{"compound": "lone indium adatom on bare cubic-phase TaN(100) with a distorted structure", "method": "r2SCAN+rVV10", "remark": "this method missed its lab check on barriers; the slab's magnetism may be an artefact; a soft, vacancy-free slab, unlike the real crystal", "lowest hopping diffusion barrier [eV]": 0.345, "second-lowest directional hopping barrier for surface diffusion [eV]": 0.489}
{"compound": "amorphous In-Zn oxide (In:Zn = 1:3)", "system": "In atom (bonded to 5 O; to 6 O without the defect; 2.37 Å from the defect) at an O vacancy holding one H (charge +1; as H on metal; the missing O was bonded to 2 In and 2 Zn; nearest metals Zn at 1.9 Å, Zn at 2.2 Å, In at 2.4 Å, In at 2.4 Å and Zn at 3.1 Å)", "method": "r²SCAN", "remark": "not checked against measurements; a learned potential made the glass; without the cell's charged background, about 0.2 eV higher per unit of positive charge; with the core hole its sign may differ", "initial-state In 1s core-level shift (CLS) from the mean In binding energy in the defect-free film [eV]": 0.56, "initial-state In 1s core-level shift (CLS) from the same atom's binding energy in the pristine structure [eV]": 0.35}
{"compound": "arsenic on the aluminum site near the interface of Al2O3 on cation-terminated In0.5Ga0.5As(001)", "system": "3.2 Å into the amorphous Al2O3 from interface 1, the upper cation-terminated (001) face of In0.5Ga0.5As against Al2O3, at a site bonded to 4 O", "method": "r²SCAN", "remark": "one site in one model; not converged with the cell's size; the same calculation in HSE06 missed its lab check", "effective Hubbard correlation energy U of the defect at charge +1 [eV]": -1.96}
{"compound": "bare monoclinic ZrO2(001) substrate", "system": "ordered monolayer of the amine C6H7N (R-NH2 → RNH2*, R = phenyl), 3.73 molecules per nm², 1 per cell", "method": "rev-vdW-DF2", "remark": "this kind of calculation missed its lab check; such tilts were far too large", "off-normal tilt of the molecular chains [deg]": 36}
{"compound": "hydroxylated β-Ga2O3(010), with 5.8 terminal OH and 5.8 bridging OH per nm²", "system": "reaction O-H* + AlCl3 → O-AlCl2* + HCl (first ligand exchange), 1.37 nm² cell", "method": "transition-state theory on HSE06-D3(BJ)//r2SCAN+rVV10", "remark": "r2SCAN+rVV10 missed its lab check on barriers; a lower path may exist; the products lie above the transition state; the saddle may be that of another motion", "log10(k/s⁻¹) from an intermediate at 100 °C": -0.7, "log10(k/s⁻¹) from an intermediate at 200 °C": 2.4, "log10(k/s⁻¹) from an intermediate at 300 °C": 4.5, "log10(k/s⁻¹) from an intermediate at 400 °C": 5.9}
{"compound": "bond cleavage in HCOOH* to yield CHOH* and O* on Rh(111) with an acetylacetonate adlayer of 1.3 ligands nm⁻²", "system": "1.57 nm² cell, acac: acetylacetonate", "method": "r2SCAN+rVV10//rev-vdW-DF2", "remark": "not checked against measurements; the slab's lower magnetic state isn't used", "reaction energy E_rxn, non-interacting separate adsorbates [eV]": -0.06}
{"compound": "Ni3Si (trinickel silicide)", "space_group": "Pm-3m, cubic", "system": "L12 structure, in tension along [100], other stresses relaxed", "method": "r²SCAN", "remark": "run without spin, though a magnetic state lies lower at the highest stress; past the first instability in r2SCAN", "Cauchy stress at 35% tensile strain [GPa]": 42.6}
{"compound": "orthorhombic antipolar ZrO2 (space group No. 61, Pbca) containing erbium on 6.25% of its cation sites and charge-balancing oxygen vacancies on 1.56% of its O sites", "system": "clamped to the polar phase's (001) plane at -2% biaxial strain, in its own lowest orientation, one quasi-random Zr30Er2O63 cell", "method": "HSE06 on r2SCAN+rVV10 geometries", "remark": "not checked against measurements; 4f levels left out", "energy of the highest filled state with respect to the polar Pca2_1 film's, with the anions as the alignment reference [eV]": -0.16, "ΔEC relative to the polar Pca21 film (aligned at the anions) [eV]": -0.06}
{"compound": "otherwise H-passivated C(110) diamond surface", "system": "reaction PH3(g) → PH2* + H* (dissociative adsorption) at two bonded surface atoms (bare C and bare C), 1.07 nm² cell", "method": "rev-vdW-DF2//r2SCAN+rVV10", "remark": "not checked against measurements", "adsorption energy before reaction, E(adsorbed) − E(separated) [eV]": -0.25, "energy change on going from the separated reactants to the product [eV]": -2.27}
{"compound": "amorphous In-Ga-Zn oxide (In:Ga:Zn = 2:1:3)", "system": "Zn atom (neighbours O at 1.88, 1.89 and 1.91 Å; nearest metal Ga at 3.20 Å; 2.55 Å from the defect) at an O vacancy (charge +2; the missing O was bonded to 1 Ga and 3 Zn; nearest metals Zn at 2.3 Å, Zn at 2.4 Å, Zn at 2.6 Å, Ga at 3.0 Å and Zn at 3.4 Å)", "method": "LAK ΔSCF on r2SCAN geometries", "remark": "not checked against measurements; a learned potential made the glass; without the cell's charged background, about 0.2 eV higher per unit of positive charge", "Zn 2p core-level shift (CLS) from the mean Zn binding energy in the pristine film [eV]": 0.72}
{"compound": "clean AlN(10-10)", "system": "N atom (in C2H6N; bonded to 2 C, and to 2 Al of the surface) of reacted Ta(NMe2)5 (split into C8H24N4Ta (on Al and N) and C2H6N (on Al)), coverage 0.59 per nm²", "method": "r2SCAN on r2SCAN+rVV10 geometries", "remark": "other products may be lower", "net Bader charge of the nitrogen atom in the ground state [e]": -1.49, "q_Bader(N) with the core hole (hole charge included) [e]": -1.31, "adsorbate's uptake of Bader electrons in response to core ionisation (overstates the charge transfer)": 0.19}
{"compound": "CdTe (F-43m) with N replacing 3.12% of the Te atoms (4.5×10²⁰ cm⁻³)", "system": "periodic array of neutral dopants, at the undoped r2SCAN+rVV10 lattice, no spin-orbit coupling", "method": "r²SCAN", "remark": "not checked against measurements", "p/NA": 1}
{"compound": "aqueous conversion of [La(C4H3O6)(H2O)6] (tricapped trigonal prismatic, singlet, ligand bound by 1 alcohol O, 1 alcohol OH and 1 carboxyl O, protonated at coordinated alcohol O) to [La(C4H3O6)(H2O)5] (dodecahedral, singlet, ligand bound by 1 alcohol O, 1 alcohol OH and 1 carboxyl O, protonated at coordinated alcohol O)", "system": "balanced by liquid water; ligand, in any protonation state: L-tartrate", "method": "PBE0-D3(BJ)/SMD//B3LYP-D4 with no outer waters", "remark": "not checked against measurements", "standard Gibbs energy change at 25 °C [kJ mol⁻¹]": -6.2}
{"compound": "surface-bound atomic hydrogen on molybdenum (100)", "system": "1.3 H atoms/nm², most stable site", "method": "rev-vdW-DF2", "vibrational wavenumber of H in the frozen host (lowest of its three modes) [cm-1]": 364, "H local vibrational mode (LVM) frequency, middle of three, host frozen [cm-1]": 1044, "highest of the three vibrational frequencies of H (host atoms fixed) [cm-1]": 1227}
{"compound": "ZrB2 (zirconium diboride)", "space_group": "P6/mmm, hexagonal", "system": "interstitial fluorine atom (F_i), most stable site, F next to 3 Zr and 8 B, F taken from HF with release of H2", "method": "r²SCAN", "remark": "not checked against measurements", "solution energy E_sol excluding zero-point energy [eV]": 5.47, "zero-point-corrected energy of solution ΔE_sol [eV]": 5.45}
{"compound": "GaN (gallium(III) nitride)", "system": "defect pair of a beryllium-on-gallium substitution and a boron-on-gallium substitution (BeGa–BGa), charge 0, spin 1/2, about Cs symmetry, nucleus: Ga with 4 N at 1.92 to 2.01 Å, 2.01 Å from the atom with the most spin, mean of 2 alike", "method": "HSE", "⁶⁹Ga quadrupole coupling constant [MHz]": 20.1, "ηQ": 0.38, "atomic spin population (Voronoi partitioning) [electrons]": -0.007, "Ns↑ − Ns↓ in the atom's PAW sphere [electrons]": -0.005, "p contribution to the site's PAW-sphere spin magnetisation [electrons]": -0.011, "d-orbital spin population in the atom's PAW sphere [electrons]": 0.007}
{"compound": "In-Ga-O in the amorphous phase (In:Ga at. ratio 1:1)", "system": "O atom (neighbours Ga at 1.88 Å (which has 4 O), Ga at 1.95 Å (5 O), In at 2.09 Å (5 O)), defect-free, quenched sample 5, 1 eV broadening, energy scale calibrated to ZnO's measured peak", "method": "LAK with a full core hole on r2SCAN geometries", "remark": "such values missed their lab check; a learned potential made the glass", "O K-edge absorption onset at a cross section of 0.25 Mb [eV]": 532.21, "E_centroid (O K-edge XAS, 528–548 eV) [eV]": 538.84, "O K-edge XAS peak position (1st of 3 peaks) [eV]": 534.1, "O K-edge NEXAFS peak energy (2nd peak out of 3) [eV]": 538.3, "E_peak (O K-edge absorption, peak 3 of 3) [eV]": 540.6}
{"compound": "4H-SiC", "space_group": "P63mc", "system": "O on C's site, 4H polytype, hexagonal (h) C site, charge +2", "method": "PBEsol (partly with r2SCAN force constants) + T-matrix", "remark": "not checked against measurements; the defect's scattering is probably a little low; a charged defect's resonance can depend on the cell's size", "minimum resonant phonon-scattering frequency, sharp or broad, from the phase shifts δ(ω) [THz]": 6.1}
{"compound": "wet-etch step in which HF in water breaks the Ta-O bond of the Ta2O5 cluster model TaO(OH)2-OTaO(OH)2", "system": "1 further explicit water, etchant at 1 mol/L, a path on which the metal first binds the new group", "method": "PBE0-D3(BJ)/SMD//B3LYP-D4", "remark": "this method missed its lab check; includes the metal's uptake of water; the metal may hold too few waters; forms with a further bridge, which can be much lower, were left out", "relative Gibbs energy of the pre-reactive complex (25 °C, separated reactants as zero) [kJ mol⁻¹]": -9.4, "Gibbs free energy of the first transition state (Ta-F bond formation and H transfer) relative to the separated reactants at 25 °C [kJ mol⁻¹]": 6.9, "Gibbs free energy change from the separated reactants to the bond-intact intermediate bearing a new non-water ligand on the metal center at 25 °C [kJ mol⁻¹]": -58.6, "G(TS2) − G(separated reactants) for the Ta–O bond-breaking step at 25 °C [kJ mol⁻¹]": -5.8, "relative Gibbs energy of the post-reaction complex (25 °C, separated reactants as zero) [kJ mol⁻¹]": -13.6}
{"compound": "aqueous oxidation of an edge SiHF-Si linkage in an H-terminated 10-atom Si cluster that represents the (100) surface, by H2O2 in the presence of HCl", "system": "3 further explicit waters, etchant at 1 mol/L, its parts already together, one-step oxidation", "method": "r2SCAN-D4/SMD//B3LYP-D4", "remark": "this method missed its lab check", "relative Gibbs energy of the pre-reactive complex (25 °C, separated reactants as zero) [kJ mol⁻¹]": 29.2, "ΔG‡ (separated-reactant reference), 3 Si-O bonds form while Si-Si and O-O break and 2 H transfer, 25 °C [kJ mol⁻¹]": 55.5, "relative Gibbs energy of the post-reaction complex (25 °C, separated reactants as zero) [kJ mol⁻¹]": -470.7}
{"compound": "monolayer GaSe-type AlTe on a polar monolayer of α-In2Se3-type In2S3", "system": "1×1 on 1×1 cells, the polar layer strained to fit, the polar layer's dipole towards GaSe-type AlTe, which lies on its fourfold side", "method": "rev-vdW-DF2 with spin-orbit coupling", "remark": "not checked against measurements", "calculated Eg [eV]": 0.75}
{"compound": "Ta(CH3)3Cl2* → Ta(CH3)2Cl2* + CH3* on Si-terminated TaSi2(10-12) with 6.5 CH3 nm⁻² preadsorbed", "system": "1.53 nm² cell", "method": "harmonic transition-state theory on optB88-vdW//rev-vdW-DF2", "remark": "the same calculation in rev-vdW-DF2 missed its lab check on clean surfaces' barriers; the surface itself rearranges; the layer rearranges into a higher form than its reference, and a lower one may exist; may be too fast, as any rise to the separated fragments isn't counted", "log₁₀ of the forward rate constant kf (s⁻¹) at 200 °C": -8.1, "log₁₀ of the forward rate constant kf (s⁻¹) at 300 °C": -5.3, "log₁₀ of the forward rate constant kf (s⁻¹) at 400 °C": -3.3, "log10 of the reactive sticking coefficient at 300 °C, neglecting site blocking by the layer": -17.1}
{"compound": "Ge (germanium)", "system": "defect pair of a germanium vacancy and substitutional arsenic (VGe–AsGe), in its lowest form at each charge", "method": "r²SCAN", "lowest eigenvalue of the elastic dipole tensor in charge state -2, with the Fermi level at the VBM (positive for lattice expansion) [eV]": -13.5, "middle eigenvalue of the elastic dipole tensor, charge state -2, EF at the valence band maximum (positive for lattice expansion) [eV]": -5.4, "largest principal elastic dipole component, q = -2, Fermi level referenced to and set at the VBM (positive sign for lattice dilation) [eV]": -3.1}
{"compound": "non-crystalline In–Ga–Zn oxide with [In]:[Ga]:[Zn] = 1:3:2", "system": "O atom (bonded to 3 Ga and 1 Zn at 1.90 to 2.15 Å), defect-free, quenched sample 8", "method": "LAK on r2SCAN geometries", "remark": "such values missed their lab check; a learned potential made the glass", "¹⁷O quadrupole coupling C_Q (eQV_zz/h) [MHz]": 2.69}
{"compound": "reaction AlH(CH3)2* + CuI* → AlH(CH3)2I* + Cu* on Al/Cu-terminated η2-CuAl(001) (axes b < c < a)", "method": "r2SCAN+rVV10//rev-vdW-DF2", "remark": "this method puts whole depositions too far uphill", "reaction energy E_rxn, non-interacting separate adsorbates [eV]": 0.85}
{"compound": "clean InSb(110)", "system": "reaction Sb(CH3)3(g) → Sb(CH3)2* + CH3* (dissociative adsorption; Sb(CH3)2 goes to the Sb atom and CH3 to the In atom) at two bonded surface atoms (bare In and bare Sb), 1.80 nm² cell", "method": "r2SCAN+rVV10", "TS distance between the two Sb atoms that become bonded [Å]": 3.55, "TS distance between the C and In atoms that become bonded [Å]": 2.31, "TS bond length of the Sb–C bond that is cleaved [Å]": 3.05, "lower bound on the imaginary frequency of the transition state [cm-1]": 79}
{"compound": "dissociation of adsorbed NiCl2 into adsorbed NiCl and adsorbed Cl on Ni-terminated δ-Ni2Si(100), axes ordered b < a < c, at a N(CH3)2 precoverage of 3.8 nm⁻²", "system": "1.05 nm² cell", "method": "harmonic transition-state theory on optB88-vdW//rev-vdW-DF2", "remark": "the same calculation in rev-vdW-DF2 missed its lab check on clean surfaces' barriers; the layer rearranges into a higher form than its reference, and a lower one may exist; the surface itself rearranges", "log10 of the reverse reaction rate per site in s⁻¹ at unit coverages and 300 °C": 10.7}
{"compound": "gaseous Se(OiPr)2", "system": "name: diisopropoxoselenium", "method": "ωB97M-V//ωB97X-D3(BJ)", "remark": "not checked against measurements", "ionization energy without geometry relaxation [eV]": 8.37, "adiabatic ionisation potential (AIP) [eV]": 7.83, "adiabatic electron affinity EA_ad [eV]": 0.80}
{"compound": "gaseous GeH3(SiH3)", "system": "name: (silyl)germane", "method": "binary-encounter-Bethe (BEB) theory on G0W0 levels//ωB97X-D3(BJ)", "remark": "not checked against measurements", "energy of the electron-impact ionisation cross-section maximum [eV]": 57}
{"compound": "a P vacancy near the interface of HfO2 on In-terminated InP(001)", "system": "4.9 Å into the InP from interface 2, the lower cation-terminated (001) face of InP against HfO2, at a site bonded to 4 In", "method": "HSE", "remark": "one site in one model", "net magnetic moment (spin only) in charge state 0 [μ_B]": 1, "smallest In-In interatomic distance across the vacant site (charge state 0) [Å]": 3.17, "max. Hirshfeld spin per atom (In, q = 0) [μ_B]": 0.22}
{"compound": "Ge monolayer on Si(001)-(2×1), bare except at the reaction site", "system": "reaction Ge2H5* → GeH2* + GeH3* (decomposition of an adsorbed fragment; the group's GeH3 moves to a surface Ge atom that is three or more bonds from its site, and its Ge atom bonds to a surface Ge atom that is bonded to its site) at the two atoms of one dimer (Ge-Ge2H5 and Ge-H), 2.36 nm² cell", "method": "transition-state theory on HSE06-D3(BJ)//r2SCAN+rVV10", "remark": "r2SCAN+rVV10 missed its lab check on barriers; a lower path may exist; other bonds change too; the reference surface relaxed to a lower form", "log₁₀ of the first-order rate constant for barrier crossing at 400 °C, in s⁻¹": -3.9, "log₁₀ of the first-order rate constant for barrier crossing at 600 °C, in s⁻¹": 0.2, "log₁₀ of the first-order rate constant for barrier crossing at 800 °C, in s⁻¹": 2.8, "log₁₀ of the first-order rate constant for barrier crossing at 1000 °C, in s⁻¹": 4.6}
{"compound": "PtSSe (S-Pt-Se upward) on SnS2, AbC AcB stacked heterobilayer", "system": "sites lettered from the bottom, anions in capitals, strained to a common lattice", "method": "LDA", "remark": "not checked against measurements", "VBM energy with the top-side vacuum level set to zero [eV]": -5.506, "conduction band minimum relative to the top vacuum level [eV]": -4.681}